(130) GdRu2Si surface (Cmcm) by r²SCAN -> surface energy 1.82 J/m2
(112) LiLuF4 surface (I4_1/a) by r²SCAN -> surface energy 0.65 J/m2